First-principles data

formula & symmetry & method & remark & net moment [μB/atom] \\
\hline
SmErO3 & Pnma & r²SCAN+rVV10 & 4f moments left out & 0.00 \\
Li4NpO5 & I4/m & DFT-HSE06 & - & 0.00 \\
Fe7Ge & I4/mmm & DFT-r2SCAN & - & 2.32 \\
Ho4GeSi3 & Pmm2 & DFT-r2SCAN & 4f moments left out & 0.00 \\
Co6Ge2Si & Amm2 & DFT-r2SCAN & the magnetic order is undecided & 0.00 \\
La3CoZn & C2/m & DFT-r2SCAN & - & 0.00 \\
Zn16RuSi15O48 & P1 & DFT-r2SCAN & - & 0.03 \\
NiS2O6F2 & P-3 & r²SCAN+U+rVV10 & the magnetic order is undecided & 0.18 \\
BaSr2MgSi2O8 & P-3m1 & r²SCAN+rVV10 & - & 0.00 \\
LiSc(SeO4)2 & I-4 & DFT-r2SCAN & - & 0.00 \\
Ga2TeS & P-6m2 & r²SCAN+rVV10 & - & 0.00 \\
LaSbO4 & C2/c & DFT-HSE06 & - & 0.00 \\
FeNb4Se8 & P63/mmc & r²SCAN+rVV10 & the magnetic order is undecided & 0.00 \\
AlZr4N3 & P63/mmc & r²SCAN+rVV10 & - & 0.00 \\
Cu2InBSe4 & I-4 & HSE06+D3 & - & 0.00 \\
Rh2HfAl & I4/mmm & DFT-r2SCAN & - & 0.00 \\